DFT results

K<sub>4</sub>Ta<sub>3</sub>NbO<sub>12</sub> in #229, W-on-Ta substitution, 1 in 6
functional: r2SCAN
remark: doubtful
net spin moment of the cell: 0.333 μB
largest spin moment on one atom: 0.057 μB

Ag<sub>2</sub>GeS<sub>3</sub>(100) in #44, 7.6 Å film
functional: r2SCAN
ionization potential: 5.84 eV

Fe<sub>6</sub>BSiGe in #174
functional: PBEsol
volume: 10.7 Å³ per atom

GaAl2BAs4 in Pmm2, neutral As-on-Al antisite, 64-atom cell, from the pure elements
functional: r2SCAN+D4
remark: doubtful: it includes the strain energy of another functional's geometry
formation energy: 2.86 eV

La<sub>8</sub>Pd<sub>2</sub>Se<sub>2</sub>SO<sub>3</sub> in #12
functional: PBEsol
mean distance from S to its 6 nearest neighbours: 2.788 Å
mean distance from O to its 6 nearest neighbours: 2.658 Å

Mg<sub>3</sub>RhPd<sub>2</sub>Ga<sub>3</sub> in #189, Sn-on-Mg substitution, 1 in 9
functional: PBEsol+DMFT
largest lasting moment of a d shell in the paramagnet: 0.070 μB
largest instantaneous moment of a d shell: 1.134 μB

Co<sub>2</sub>Ni<sub>3</sub>Al<sub>2</sub> in #12, neutral O at an interstitial site, 28-atom cell, from the pure elements
functional: r2SCAN
remark: doubtful: it includes the strain energy of another functional's geometry
formation energy: -0.18 eV

ordered PbS<sub>0.2</sub>Te<sub>0.8</sub> in #166
functional: vdW-DF3-opt1
remark: doubtful: it includes the strain energy of another functional's geometry
formation energy: -0.43 eV per atom

Pt<sub>9</sub>Sn<sub>2</sub>Sb in #123, neutral N at an interstitial site, 24-atom cell, from the pure elements
functional: PET-OMat-S (machine-learned potential)
formation energy: 3.69 eV

Ba<sub>3</sub>Y<sub>2</sub>O<sub>6</sub>(101) in #139, 12.8 Å film
functional: HSE06
electron affinity: 1.04 eV

SrRh2SiGe in Cmme, Al substituting for Si, 1 in 6
functional: r2SCAN+SOC
density of states within about 0.4 eV of the Fermi level: 0.443 states/eV per atom

cubic perovskite barium zirconate, Lu-on-Ba substitution, 1 in 8
functional: r2SCAN
calculated widest gap near the Fermi level: 3.901 eV
calculated gap between filled and empty levels: 0.000 eV
expt.: undoped BaZrO3 (cubic perovskite, Pm-3m): band gap 5.3 eV